{"compound": "layered hexagonal (held flat) AlN with Zn on 4.17% of the cation sites and Sn on 4.17% of the cation sites", "system": "stress-free, one quasi-random Al44Zn2Sn2N48 cell", "method": "r2SCAN+rVV10", "effective coordination number of Al": 4.6, "average first-shell bond length of Al [Å]": 1.946, "effective coordination number of Zn": 4.6, "average first-shell bond length of Zn [Å]": 2.070, "effective coordination number of Sn": 4.8, "average first-shell bond length of Sn [Å]": 2.068}
{"compound": "gas-phase dissociation PtCpMe3 → PtMe3 + Cp", "method": "r2SCAN-D4//ωB97X-D3(BJ)", "remark": "not checked against measurements", "BDE at 0 K [eV]": 3.00}
{"compound": "intermediate in the aqueous cleavage of the Si-C bond of Si(OH)F2-CH2SiH3 (a cluster model of SiC or SiCO) by water (helped by ethylenediamine)", "system": "3 further explicit waters, etchant at 1 mol/L, associative path; at this point: adduct", "method": "ωB97M-V/SMD//B3LYP-D4", "WBI(Si–C_leaving)": 0.73, "q_IAO(central Si) [e]": 1.84, "IAO partial charge of the leaving carbon atom [e]": -1.12}
{"compound": "bare monoclinic ZrO2(-111)", "system": "C atom (bonded to 3 H and N; one of 4 alike) of intact adsorbed Zr(NEtMe)4, coverage 0.75 per nm²", "method": "r2SCAN on r2SCAN+rVV10 geometries", "Bader effective charge of carbon in the ground state [e]": 0.41, "net Bader charge of the core-ionized carbon atom, core-hole charge included [e]": -0.74, "number of electrons gained by the adsorbate on core-hole formation from Bader analysis, which overestimates the charge transfer": 0.13, "range of initial-state C 1s core-level shifts among like atoms (max − min) [eV]": 0.24}
{"compound": "MoP", "space_group": "No. 187", "system": "unsupported (0001) film with a thickness of 3.02 nm, made, 19 atomic layers thick, Mo-terminated top and bottom, top side covered with 5.5 ordered F adatoms per nm²", "method": "r²SCAN", "separation of atomic planes 1 and 2 from the top after relaxation [Å]": 1.407, "separation of atomic planes 2 and 3 from the top after relaxation [Å]": 1.673, "separation of atomic planes 3 and 4 from the top after relaxation [Å]": 1.581}
{"compound": "Al(iPr-amd)(CH3)2 adsorbed on Al/Cu-terminated θ-CuAl2(101)", "system": "iPr-amd: N,N'-diisopropylacetamidinate", "method": "rev-vdW-DF2", "internal Al-N bond length of the adsorbate [Å]": 2.09, "maximum C–N bond distance in the adsorbate [Å]": 1.50}
{"compound": "surface reaction AlH(CH3)2(ads) → Al(CH3)2(ads) + H(ads) on Al/Rh-terminated RhAl(110) initially covered with CH3 at 7.9 per nm²", "system": "1.01 nm² surface supercell", "method": "harmonic transition-state theory on RPBE//rev-vdW-DF2", "remark": "the surface itself rearranges; the layer rearranges into a higher form than its reference, and a lower one may exist", "decadic logarithm of the forward rate coefficient in s⁻¹ at 200 °C": -1.9, "decadic logarithm of the forward rate coefficient in s⁻¹ at 300 °C": 0.2, "decadic logarithm of the forward rate coefficient in s⁻¹ at 400 °C": 1.8, "log10 of the reverse rate coefficient in s⁻¹ per surface site at 300 °C, for unit coverages of the reacting species": 8.0}
{"compound": "sphalerite ZnSe", "system": "chlorine at the selenium position complexed with indium at the zinc position, energetically preferred configuration in each charge state", "method": "r²SCAN", "remark": "the pair may not be bound; not checked against measurements", "relaxation volume in charge state +2 with the Fermi level at the valence band maximum [Å³]": 23.2, "relaxation volume in charge state +2 with the Fermi level at the conduction band minimum [Å³]": 44.2, "biaxial strain coefficient of the formation energy ((001) plane, tensile strain positive) in charge state +2, Fermi energy at the valence-band maximum [meV/%]": -78, "strain derivative of the defect formation energy for uniaxial stress along [110] (tensile strain positive), charge state +2, EF at the VBM, minimum over defect orientations [meV/%]": -42, "maximum strain derivative of the defect formation energy over orientations, uniaxial tension along [110], charge state +2, Fermi level at the VBM [meV/%]": -37}
{"compound": "non-crystalline Al2SiO5", "system": "reaction Si-O + HCl → Si-Cl + H-O of one molecule with one Si-O bond, at one 1.57 Å bond picked for a low transition state, with the attacked Si bonded to 4 O, and the leaving O to 1 Si and 1 Al at an angle of 134° to the bond, before the molecule comes", "method": "r2SCAN+rVV10", "remark": "a learned potential made the glass", "Bader atomic charge Q of the attacked silicon centre [e]": 3.24, "leaving O Bader charge [e]": -1.62}
{"compound": "amorphous Ga-Zn oxide (Ga:Zn = 1:2)", "system": "Ga atom (bonded to 5 O; 3.76 Å from the defect) at an O vacancy (charge +2; the missing O was bonded to 4 Zn; nearest metals Zn at 1.9 Å, Zn at 2.1 Å, Zn at 2.4 Å, Zn at 3.0 Å and Zn at 3.3 Å)", "method": "r²SCAN", "remark": "such values missed their lab check; a learned potential made the glass", "C_Q (e²qQ/h) of ⁷¹Ga [MHz]": 20.9, "quadrupole asymmetry parameter η": 0.35}
{"compound": "monoclinic HfO2", "system": "silicon at the hafnium position complexed with silicon at the hafnium position, overall spin moment 1 μB when the defect charge is +1, 0 μB when it is 0", "method": "HSE06", "remark": "the host also self-traps holes; from an extrapolated curve; such barriers missed their lab check, and real ones can be far lower", "hole capture barrier Eb (classical, CCD, initial charge state q = 0) [eV]": 0.03, "Marcus barrier for hole capture in charge state 0 [eV]": 0.05}
{"compound": "shorted FeCAP made of (001)-oriented Pca21 HfO2 and W(110) electrodes", "system": "8 cation planes thick, bcc W strained to fit the film, abrupt single-domain model, polarization counted from cubic fluorite, with 1/2 O removed for each outermost cation at its top interface, polarized away from the top interface", "method": "RPBE on r2SCAN+rVV10 geometries", "remark": "not checked against measurements", "Φn(top interface) − Φn(stoichiometric top interface) [eV]": -0.02}
{"compound": "bcc Mo Σ3(110) twist GB with Ag solute", "system": "substitutional (Mo replaced), solute loading 4.75 atoms per nm²", "method": "r²SCAN", "d_min(Ag-Mo) [Å]": 2.72, "shortest silver-silver distance [Å]": 2.73, "Bader partial charge on the Ag solute [e]": -0.49, "segregation-induced normal expansion of the grain boundary, relative to the undecorated boundary [Å]": 0.04}
{"compound": "antipolar orthorhombic (Pbca) ZrO2 with La on 3.12% of the cation sites and H on 1.56% of the anion sites", "system": "stress-free, one quasi-random Zr31LaO63H cell", "method": "r²SCAN", "remark": "not checked against measurements", "smallest of the three pseudocubic lattice parameters [Å]": 5.063, "median of the three pseudocubic lattice parameters [Å]": 5.117, "longest pseudocubic axis [Å]": 5.279}
{"compound": "Cl-terminated Si0.5Ge0.5(100)-(2×1) (one Cl per dimer atom)", "system": "recoil ejection of GeCl from the surface, kick 50° from the outward normal at a random open azimuth to the group GeCl as a whole, which has 2 Ge-Ge and 1 Ge-Si bonds to the surface and whose Ge lies 2.05 Å below the highest atom, 1.22 nm² cell at 0 K, one trajectory after a recoil of 8.153 eV", "method": "r2SCAN molecular dynamics", "potential energy gained by the system at time 22.01 fs [eV]": 1.59, "potential energy gained by the system at time 48.74 fs [eV]": 3.81, "potential energy gained by the system at time 77.84 fs [eV]": 4.61, "potential energy gained by the system at time 111.41 fs [eV]": 4.76, "potential energy gained by the system at time 149.15 fs [eV]": 4.80, "potential energy gained by the system at time 180.83 fs [eV]": 5.07}
{"compound": "α-quartz GeO2", "space_group": "P3121", "system": "vacancy of O next to interstitial H, charge +1, C1 symmetry", "method": "PBEsol at r2SCAN's lattice", "hydrogen–oxygen bond distance in the defect center [Å]": 1.022, "H...O separation between the hydrogen of the defect and the closest acceptor it points towards [Å]": 1.756}
{"compound": "trisilylamine adsorbed on α-cristobalite SiO2(101) with 4.9 F per nm²", "system": "molecular adsorption, coverage 0.61 nm⁻²", "method": "r2SCAN+rVV10", "remark": "not checked against measurements", "adsorption energy (negative if bound) [eV]": -0.41}
{"compound": "cassiterite (SnO2)", "system": "silver at the tin position, charge 0, spin 1/2, about C2h symmetry, nucleus: O with 1 Ag at 2.02 Å and 2 Sn at 2.08 Å, 2.02 Å from the atom with the most spin, mean of 2 alike", "method": "DD-PBE0 on HSE06 geometries", "isotropic part of the ¹⁷O hyperfine tensor [MHz]": -19.0, "anisotropic ¹⁷O hyperfine coupling constant b (A∥ = a + 2b) [MHz]": -5.88, "¹⁷O nuclear quadrupole coupling e²Qq/h [MHz]": 9.28, "spin density integrated over the atom's Voronoi cell [electrons]": 0.032}
{"compound": "adsorbate-free Ru(0001)", "system": "band of the rock of CH3 bonded to Pt (6 modes per cell) at the reacting site after the step Pt(MeCp)Me3 → C9H15Pt* + H* (Pt(MeCp)Me3 dissociates at a C-H bond of the ring's methyl), 1.0 nm² supercell", "method": "PBEsol", "remark": "not checked against measurements; the product may have lower forms", "surface-normal component of the infrared intensity per cell [km/mol]": 10}
{"compound": "wurtzite GaN", "system": "aluminum at the gallium position complexed with boron at the gallium position, charge +1, spin 1/2, about Cs symmetry, nucleus: Ga with 4 N at 1.93 to 2.05 Å, 5.23 Å from the atom with the most spin, mean of 2 alike", "method": "r2SCAN on HSE06 geometries", "⁶⁹Ga nuclear quadrupole coupling eQV_zz/h [MHz]": 24.1, "spin density integrated over the atom's Voronoi cell [electrons]": 0.001}
{"compound": "HF-modified H:Si(100)-(2×1) (3.4 added HF/nm², originally one H per dimer atom)", "system": "recoil ejection of F from the surface, topmost F, bonded to 1 surface Si atom, initial velocity along the outward normal, 1.18 nm² supercell, T = 0 K", "method": "r2SCAN molecular dynamics", "remark": "not checked against measurements", "estimated final outward KE of escaped F3Si following a recoil of 7.345 eV [eV]": 0.34, "estimated final outward KE of escaped F3Si following a recoil of 8.175 eV [eV]": 0.72, "estimated final outward KE of escaped F3Si following a recoil of 8.625 eV [eV]": 0.34, "estimated final outward KE of ejected F following a recoil of 9.099 eV [eV]": 0.12, "estimated final outward KE of ejected F following a recoil of 9.73 eV [eV]": 1.15}
{"compound": "cubic Sc2O3", "space_group": "No. 206", "system": "hydrogen interstitial, overall spin moment 1 μB when the defect charge is 0, 0 μB when it is -1", "method": "HSE06", "remark": "one charge is never the lowest (negative U); such values missed their lab check", "luminescence band width at 0 K for capture of an electron by the defect with charge 0 [eV]": 0.68}
{"compound": "otherwise H-covered diamond(110)", "system": "reaction H(g) + SiH2Cl* → SiH2* + HCl(g) (abstraction by a radical) at a surface C atom, a neighbouring C bears H, 1.07 nm² cell", "method": "ωB97M-V//r2SCAN+rVV10 with a CCSD(T) cluster correction", "remark": "not checked against measurements", "reactant adsorption energy (negative if bound) [eV]": 0.00, "reaction energy with both reactants and products at infinite separation [eV]": 0.07, "reaction energy ΔE, separated reactants → adsorbed products (before desorption) [eV]": -0.11, "E_des of the gaseous product [eV]": 0.18}
{"compound": "HfZrO4", "space_group": "No. 2", "system": "silver at the hafnium position, ordered alloy, elemental reference states for all atomic chemical potentials", "method": "rev-vdW-DF2 with HSE06 band edges", "remark": "not checked against measurements", "E_form (EF at midgap) [eV]": 10.86, "defect charge state q (EF at midgap) [e]": -2}
{"compound": "reaction TiCpCl3* + SiI3* → TiCpCl2* + SiClI3* on Si-terminated C49-TiSi2(021) (axes a < c < b)", "method": "rev-vdW-DF2", "remark": "this method missed its lab check; an adsorbed state has a lower form, perhaps behind a barrier; the surface itself rearranges; an adsorbate has partly split; only an estimate, as no saddle converged; further bonds break past the saddle", "activation barrier with respect to the separately adsorbed reactants [eV]": 0.55}
{"compound": "CdSe", "space_group": "No. 186", "system": "hexagonal wurtzite, tensile loading parallel to [2-1-10], cell otherwise free to deform", "method": "r²SCAN", "true stress σ at a tensile strain of 1% [GPa]": 0.42, "true stress σ at a tensile strain of 2.5% [GPa]": 1.03, "true stress σ at a tensile strain of 5% [GPa]": 1.95, "true stress σ at a tensile strain of 7.5% [GPa]": 2.76, "true stress σ at a tensile strain of 10% [GPa]": 3.47, "true stress σ at a tensile strain of 12.5% [GPa]": 4.08}
{"compound": "amorphous InGaZnO4 surface carrying 6.9 × 10¹⁴ OH/cm²", "system": "band of the rock of CH3 bonded to N (mixed with the antisymmetric N-C stretch of CH3 bonded to N; the 4th highest in wavenumber of 4 such; one mode per cell) at the reacting site before the step O-H* + O-SiMe2(NMe2)* → (O)2SiMe2* + HNMe2 (earlier: SiMe2(NMe2)2 binds at O-H and loses NMe2 as HNMe2), 1.2 nm² supercell", "method": "rev-vdW-DF2", "remark": "such values missed their lab check in r2SCAN+rVV10; one small patch, and a learned potential made the glass", "ω_harm [cm⁻¹]": 1038}
{"compound": "HfSiO4", "space_group": "I41/amd", "system": "B on Si's site next to N on O's site, charge -1, spin 1/2, about Cs symmetry, nucleus: N with 1 B at 1.55 Å and 2 Hf at 2.18 to 2.24 Å, part of the defect and with the most spin", "method": "HSE06", "PAW-sphere p spin population of the atom [electrons]": 0.541}
{"compound": "bare MgO(100)", "system": "ordered monolayer of the carboxylic acid C11H5F17O2 (R-COOH → RCOO* + H*, R = 1H,1H,2H,2H-perfluorodecyl, H* on a surface anion), 2.84 molecules per nm², 1 per cell", "method": "rev-vdW-DF2", "remark": "this kind of calculation missed its lab check; such changes were mostly too negative", "work function shift ΔΦ on coating (vacuum-level step, excluding band bending) [eV]": 2.09}
{"compound": "bare Co(0001)", "system": "intact adsorbed AlCl3, coverage 1.19 per nm²", "method": "r2SCAN on r2SCAN+rVV10 geometries", "remark": "at best metastable, as a reacted form is lower", "Φ_(surface+adsorbate) [eV]": 5.19}
{"compound": "amorphous Ga2O3 (a-Ga2O3)", "system": "O atom (bonded to 3 Ga; 3.16 Å from the defect) at interstitial H (charge +1; as a hydroxyl; nearest metals Ga at 2.3 Å, Ga at 2.4 Å, Ga at 2.7 Å, Ga at 2.7 Å and Ga at 3.0 Å)", "method": "HSE06 on r2SCAN geometries", "remark": "such values missed their lab check; a learned potential made the glass", "nuclear quadrupole coupling constant C_Q of ¹⁷O [MHz]": 6.45}
{"compound": "4H-SiC", "system": "magnesium at the silicon position complexed with the carbon self-interstitial, Si k-site, spin moment 1 μB at q = +1, 0 μB at q = 0, not the ground-state structure at q = 0 but a metastable one", "method": "HISS + one-dimensional multiphonon theory with HSE06 coupling", "remark": "it has rearranged away from the named sites; other routes probably dominate; such values missed their lab check badly, and real capture can be far faster", "direct non-radiative multiphonon capture cross-section for electrons at room temperature, defect initially in charge state +1 [cm²]": 6.1e-22}